DFT results

orthorhombic MoLaO3(121) slab (No. 62); r2SCAN; IP 3.40 eV
tetragonal InSe(100) slab (No. 87); r2SCAN+rVV10; IP 5.58 eV
orthorhombic Sb2Te2S(100) slab (No. 62); r2SCAN+rVV10; IP 5.07 eV
Ba3Ir2O9 (R-3c), (01-12) surface; r2SCAN; IP 5.25 eV
monoclinic CoBaO2(10-2) slab (No. 5); r2SCAN; IP 3.25 eV
monoclinic TaAg2SbO6(100) slab (No. 15); r2SCAN; IP 5.78 eV
triclinic C42H22O2N6S8(01-1) slab (No. 2); r2SCAN+rVV10; IP 4.10 eV
arsenopyrite-type FeAsTe(100) slab; r2SCAN; IP 5.05 eV
hexagonal IrMgBa2O6(10-10) slab (No. 186); r2SCAN; IP 3.95 eV
orthorhombic VLi5P3(010) slab (No. 44); r2SCAN; IP 3.39 eV
tetragonal BiLaOSeS(001) slab (No. 129); r2SCAN+rVV10; IP 5.23 eV
Ba2BiNbO6 (Fm-3m), (111) surface; r2SCAN; IP 3.15 eV
monoclinic BiSbCl8(100) slab (No. 3); r2SCAN+rVV10; IP 7.75 eV
tetragonal Ca2Si(101) slab (No. 129); r2SCAN; IP 2.42 eV
Cr2Se2IBr (Imm2), (110) surface; r2SCAN+rVV10; IP 5.65 eV
monoclinic W3Se5S5(001) slab (No. 4); r2SCAN+rVV10; IP 5.00 eV
rhombohedral NiHgO2(01-12) slab (No. 166); r2SCAN+U; IP 5.27 eV
monoclinic Ti2ZrCu4O8(11-1) slab (No. 10); r2SCAN; IP 5.69 eV
CuNiO2 (C2/m), (10-1) surface; r2SCAN+U; IP 5.19 eV
MgBe3SiP4 (P63mc), (10-10) surface; r2SCAN; IP 3.52 eV
α-MnSO4(011) slab; r2SCAN+U; IP 7.19 eV
cubic ScCsFr2F6(111) slab (No. 225); r2SCAN; IP 6.14 eV
EuHfF7 (P21), (001) surface; r2SCAN; IP 9.54 eV
c-In2O3(111) slab; r2SCAN; IP 6.44 eV; vs experimental value: In2O3 (Ia-3): ionisation energy 8.15 eV
cubic Mg3SbN(100) slab (No. 221); r2SCAN; IP 4.82 eV
CdIn2SiAs4 (I-42m), (102) surface; r2SCAN+rVV10; IP 5.20 eV
Ag5(BF4)2F4 (P-1), (001) surface; r2SCAN; IP 7.00 eV
cubic Re2La2O7(110) slab (No. 227); r2SCAN; IP 2.87 eV
hexagonal Sn2BaAs2(0001) slab (No. 194); r2SCAN+rVV10; IP 4.07 eV
BeSnAsP (Cc), (010) surface; r2SCAN; IP 5.24 eV
MgVO2 (R-3m), (10-14) surface; r2SCAN; IP 1.92 eV
orthorhombic PtFr2Sb2(010) slab (No. 63); r2SCAN; IP 2.36 eV